Computed values

formula & space group & functional & remark & E$_{form}$ [eV/atom] \\
\hline
rhombohedral Ga$_5$N$_3$P$_2$ & #160 & DFT (LDA) & doubtful: it includes the strain energy of another functional's geometry & -0.40 \\
rhombohedral ordered Ga$_{0.8}$Al$_{0.2}$N & #160 & DFT-HSE06 & - & -0.73 \\
rhombohedral KCu$_4$P$_3$ & #166 & MACE-MPA-0 (machine-learned potential) & - & -0.13 \\
orthorhombic IrGa$_2$ & #71 & rev-vdW-DF2 & - & -0.32 \\
tetragonal TiNbSi$_2$As$_2$ & #99 & DFT-PBEsol & - & -0.71 \\
LiPr2O3H & Immm & mBEEF & doubtful: it includes the strain energy of another functional's geometry & -2.74 \\
orthorhombic RbTlAu$_2$I$_4$ & #23 & DFT-r2SCAN & - & -0.78 \\
rhombohedral Ba$_2$NI & #166 & PET-OMAD-S (machine-learned potential) & - & -1.15 \\